Formula, Symmetry, System, Theory, Result
tetragonal RbIn4, I4/mmm, "neutral In_Rb defect, 25-atom host supercell", r2SCAN+SOC, D(E) averaged from about 0.4 eV below to about 0.4 eV above E_F 0.349 states/eV per atom
orthorhombic ordered Cs0.25Rb0.75BrF, Amm2, -, r2SCAN meta-GGA, θ_D from the mean sound velocity 159.6 K